Calculated properties

formula & space group & case & theory & remark & result \\
\hline
Ti(CH$_3$O)$_2$Cl$_2$ + CH$_3$OH → Ti(CH$_3$O)$_3$Cl + HCl (gas-phase protonolysis) & - & - & ωB97X-D3(BJ) & - & S(products) − S(reactants) at 298 K and 1 bar -21.8 J/(mol K); ZPE correction to ΔH$_{rxn}$ -10.9 kJ mol⁻¹ \\
monoclinic HfO2 & P21/c & Lu on Hf's site next to Ti on Hf's site, charge +2, spin 3/2, about C1 symmetry, nucleus: O with 1 Ti at 1.83 Å, 1 Lu at 2.27 Å and 1 Hf at 2.32 Å, 2.55 Å from the atom with the most spin & DD-PBE0 on HSE06 geometries & - & ¹⁷O isotropic hyperfine coupling constant -11.0 MHz; A$_{dip}$(¹⁷O) (A∥ = A$_{iso}$ + 2A_dip) 5.75 MHz; integrated spin magnetization in the atom's Voronoi volume 0.202 electrons \\
substrate-free Hf$_{0.5}$Zr$_{0.5}$O$_2$ film with a thickness of 6 cation layers, cut parallel to the (111) plane of the polar Pca21 crystal & - & polar axis c, Hf and Zr in alternate planes, with 1 × (OH⁻ added on the positive face and H⁺ added on the negative face), doped with 1 Ti for Hf per 45 Å² cell, dopants in the outermost cation layer at the polarization's positive face & one-shot HSE06 on r2SCAN+rVV10 orbitals and geometries & not checked against measurements; sensitive to the arrangement of H; the k-mesh can miss a band edge & ionization potential (IP) on the positive-polarization side 7.44 eV; ionization energy (IE) at the face with negative polarization charge 6.71 eV; electron affinity (EA) on the face with positive polarisation charge 2.28 eV; electron affinity E$_{vac}$ − E$_C$ on the side with negative bound polarization charge 1.55 eV; calculated bandgap energy (counting any surface states) 5.16 eV \\
zincite (zinc oxide) & - & defect pair of a substitutional Li impurity at the Zn site and a substitutional Ag impurity at the Zn site, charge 0, spin 1, about Cs symmetry, nucleus: O with 2 Zn at 1.98 Å, 1 Li at 2.05 Å and 1 Ag at 2.10 Å, 2.1 Å from the atom with the most spin & DFT-HSE06 & - & ¹⁷O isotropic hyperfine coupling constant -23.4 MHz; A$_{dip}$(¹⁷O) (A∥ = A$_{iso}$ + 2A_dip) -37.1 MHz; eQV_zz/h at the ¹⁷O nucleus -9.61 MHz; asymmetry parameter η 0.30; integrated spin magnetization in the atom's Voronoi volume 0.502 electrons; l = 0 projected spin population in the atom's PAW sphere 0.009 electrons \\
bare m-ZrO$_2$(001) surface & - & ordered monolayer of the thiol C8H18S (R-SH → RS* + H*, R = octyl, H* on a surface anion), 2-molecule cell, 2.48 molecules/nm² & r2SCAN+rVV10 on rev-vdW-DF2 geometries & not checked against measurements; the surface may rebuild to a lower form; includes a rearrangement of the surface & average reaction energy per adsorbate (uncoated surface and gas as reference, negative = favourable) -2.25 eV \\
reactant complex of the gas-phase protolysis W((CH3)3CN)2(N(CH3)2)2 + CH3OH → W((CH3)3CN)2(N(CH3)2)(CH3O) + HN(CH3)2 & - & in the singlet electronic state & ωB97M-V//ωB97X-D3(BJ) & not checked against measurements & enthalpy at 298 K with respect to the infinitely separated reactants -27.7 kJ mol⁻¹ \\
Si(111), with one OH on each top Si atom & - & band of the Hf-Cl stretch of Cl bonded to Hf (mixed with the motion of the slab's own bonds; 2 modes per cell) at the reacting site after the step O-H* + HfCl4 → O-HfCl3* + HCl, 1.2 nm² cell & r2SCAN+rVV10 & an idealized termination; the product may have lower forms; less sure, as it couples to atoms that were held & band composition (share of the assigned motion) 59 % \\
4H polytype of SiC (P6₃mc) in which thallium occupies 1.56% of the carbon sites (7.6×10²⁰ dopants per cm³) & - & ordered neutral h-site dopants, 4 Si neighbors, undoped-host lattice (r2SCAN), site sym. 3m, w/o SOC & HSE06 on r2SCAN geometries & not checked against measurements; another form is close in energy, and other methods may prefer it & calculated mean energy of the third-lowest minority-spin impurity band in the gap (above the valence band edge) 2.23 eV; calculated bottom of the third-lowest minority-spin impurity band in the gap (above the valence band edge) 2.19 eV; calculated top of the third-lowest minority-spin impurity band in the gap (above the valence band edge) 2.34 eV; filling of the third-lowest minority-spin impurity band in the gap 25 %; share on Tl of the third-lowest minority-spin impurity band in the gap 31 %; share on Tl's neighbors of the third-lowest minority-spin impurity band in the gap 26 % \\
Mo/Si-terminated tetragonal MoSi$_2$(110) surface with one top-plane Si atom replaced by In & - & off-site relaxation of In & rev-vdW-DF2 & - & vertical position of In above the clean surface's outermost atoms 0.94 Å; displacement Δr of In from its nominal lattice site 0.94 Å; nearest-neighbor In–Si distance 2.75 Å; nearest-neighbor In–Mo distance 2.89 Å; Bader charge on In 0.16 e; maximal displacement magnitude among host atoms 0.10 Å \\
bare Co(0001) facet & - & reaction F* + SiF3* → SiF4 (ligand's removal by a reducing agent's fragment; following SiF4 → SiF3* + F*; the grafted Si is bonded to one Co of the surface), A = 0.84 nm² per surface cell & r2SCAN+rVV10 & - & zero-point energy difference between transition state and initial state 0.00 eV; zero-point energy correction to the reaction energy to the separated products 0.03 eV \\
RhCl* + H* -> Rh* + HCl* on rhodium(100) & - & - & r2SCAN+rVV10//rev-vdW-DF2 & the same calculation in rev-vdW-DF2 missed its lab check; freeing the products takes more than this barrier; no saddle, and the path may rise further; a reactant or product has no intact minimum & ΔE$_{max}$ of the proposed path vs. separately adsorbed reactants 1.65 eV \\
SiO$_2$(101) surface (α-cristobalite) bearing 4.9 OH/nm² as single silanols & - & reaction O-Y(MeCp)2* + O3 → O-Y(MeCp)(MeCpO3)* (oxidant's insertion; following O-H* + Y(MeCp)3 → O-Y(MeCp)2* + MeCpH; the grafted Y is bonded to one O and one OH of the surface), A = 1.63 nm² per surface cell & transition-state theory on rev-vdW-DF2//r2SCAN+rVV10 & not checked against measurements; one determinant describes ozone poorly & log10 of the number of barrier crossings per second per free site from the gas at 1 Torr, 400 °C 4.7 \\
low-density a-InGaZnO$_4$ model with ρ = 5.53 g·cm⁻³ & - & O atom (bonded to 1 In, 1 Ga and 1 Zn; 3.48 Å from the defect) at two interstitial H from a split H2 (charge 0; as one H on metal and a hydroxyl; the metals nearest to either H are Zn at 1.7 Å, Zn at 1.7 Å, Zn at 2.3 Å, Ga at 2.4 Å and Ga at 2.6 Å) & LAK on r2SCAN geometries & such values missed their lab check; a learned potential made the glass & C_Q (e²qQ/h) of ¹⁷O 5.16 MHz \\
initially bare Mo(110), then modified (added N: 3.6 per nm²) & - & recoil ejection of N from the surface, kick along the outward normal to the N atom, which has 3 N-Mo bonds to the surface and is outermost, 0.84 nm² cell at 0 K & r2SCAN+rVV10 on r2SCAN geometries & the same calculation in r2SCAN missed its lab check on differences between elements' cohesive energies & ΔE for removal of neutral N to infinity (all atoms frozen) 7.03 eV \\
alpha-alumina & R-3c, no. 167 & defect pair of a substitutional Hf impurity at the Al site and a substitutional Cl impurity at the O site, q = +1, S = 1/2, approximately C1 symmetry & DD-PBE0 on HSE06 geometries & - & summed spin population Σρ(Al) 0.05 electrons; summed spin population Σρ(Cl) 0.06 electrons; summed spin population Σρ(Hf) 0.64 electrons; summed spin population Σρ(O) 0.26 electrons \\
fluorinated anatase TiO$_2$(101) carrying 10.3 F/nm² & - & reaction TiH* + F* + SiH4(g) → TiH2* + SiH3F(g) at a top Ti atom (originally bonded to 4 O and 2 F), surface area of 1.16 nm² per cell & r2SCAN+rVV10 & not checked against measurements; a state may be metastable & ligand uptake energy (negative = exothermic) 0.55 eV \\